DFT results

Formula  Space group  Functional  Quadrupole coupling size (O) [MHz]  Highest NQR line (O) [MHz]
Pd2ScO4  I41/a  DFT-r2SCAN  5.67  1.65